Calculations on the neutral point defect Vac_{B} in AlB2N3 (Cm) (36-atom supercell, referenced to the pure elements) with rev-vdW-DF2 yield a formation energy of 8.52 eV.
With revTPSS, we obtain for the neutral point defect Te_{S} (site 3 of 3) in MoVS3Te (P3m1) (supercell of 24 atoms) a density of states within about 0.4 eV of the Fermi level of 0.355 states/eV per atom, a spin polarisation near the Fermi level of -25.57 %, a net spin moment of the cell of 2.776 μB and a largest spin moment on one atom of 0.826 μB.